## Ba4Cu2O7 (space group P21/c), temperature: 300, mass of: Ba, mass: 87.6
Boltzmann equation in r2SCAN+U, with Ba's mass set to 87.6 results
share of the lattice thermal conductivity that is tunnelling between modes at 300 K by the Boltzmann equation in r2SCAN+U, with one element's mass changed: 8.22 %
share of the heat-carrying phonons' scattering that is by four-phonon collisions at 300 K by the Boltzmann equation in r2SCAN+U, with one element's mass changed: 5.1 %
free path beyond which half of the heat is carried at 300 K by the Boltzmann equation in r2SCAN+U, with one element's mass changed: 35.2 nm
lattice thermal conductivity along a at 300 K by the Boltzmann equation in r2SCAN+U, with one element's mass changed: 4.16 W/(m K)
lattice thermal conductivity along b at 300 K by the Boltzmann equation in r2SCAN+U, with one element's mass changed: 3.97 W/(m K)
lattice thermal conductivity along c at 300 K by the Boltzmann equation in r2SCAN+U, with one element's mass changed: 4.05 W/(m K)